Formula; Space group; Functional; Electronic DOS in a window of about ±0.2 eV centered on the Fermi energy [states/eV per atom]
Ge₄MoTi; No. 65; hybrid DFT (HSE06); 0.321